First-principles data

gallium zinc oxide (amorphous, 1 Ga per 5 Zn), Zn atom (bonded to 4 O; 3.83 Å from the defect) at an O vacancy with one H 2.3 Å away (charge -1; as H on metal; the missing O was bonded to 1 Ga and 3 Zn; the metals nearest to the vacant site are Zn at 1.3 Å, Ga at 1.5 Å, Zn at 2.0 Å, Zn at 2.4 Å and Zn at 3.5 Å)
functional: r²SCAN
remark: not checked against measurements; a learned potential made the glass; metals trap two of the electrons, and in HSE06 such forms are almost never as stable as charge +1; without the cell's charged background, about 0.2 eV higher per unit of positive charge; with the core hole its sign may differ
initial-state Zn 1s binding-energy shift (relative to its element's mean in the defect-free film): -0.09 eV
initial-state Zn 1s binding-energy shift (relative to the same atom without the defect): -0.26 eV

indium zinc oxide (amorphous, 1 In per 2 Zn), Zn atom (bonded to 5 O; 3.63 Å from the defect) at interstitial H (charge +1; as a hydroxyl; nearest metals Zn at 2.5 Å, In at 2.6 Å, Zn at 2.6 Å, Zn at 2.6 Å and In at 3.0 Å)
functional: r²SCAN
remark: not checked against measurements; a learned potential made the glass; includes a lasting rearrangement of the glass; without the cell's charged background, about 0.2 eV higher per unit of positive charge; with the core hole its sign may differ
initial-state Zn 1s binding-energy shift (relative to its element's mean in the defect-free film): 0.15 eV
initial-state Zn 1s binding-energy shift (relative to the same atom without the defect): -0.07 eV

amorphous In-Ga-Zn oxide (In:Ga:Zn = 5:1:6), Zn atom (bonded to 5 O; 3.65 Å from the defect) at an O vacancy with one H 2.0 Å away (charge -1; as H on metal; the missing O was bonded to 1 In, 1 Ga and 1 Zn; the metals nearest to the vacant site are Zn at 1.6 Å, Ga at 1.7 Å, In at 2.3 Å, Zn at 3.4 Å and In at 3.4 Å)
functional: r²SCAN
remark: not checked against measurements; a learned potential made the glass; it may ionize in a larger cell; metals trap two of the electrons, and in HSE06 such forms are almost never as stable as charge +1; without the cell's charged background, about 0.2 eV higher per unit of positive charge; with the core hole its sign may differ
initial-state Zn 1s binding-energy shift (relative to its element's mean in the defect-free film): -0.04 eV
initial-state Zn 1s binding-energy shift (relative to the same atom without the defect): 0.01 eV